Simulation summary

Calculations on grain boundary diffusion of Au along the Σ5 (310)[001] symmetric tilt grain boundary in fcc Cu with r2SCAN (remark: this method missed its lab check) yield a segregation energy referenced to the solute's lowest-energy site in bulk Cu (negative values favor segregation) of -0.68 eV.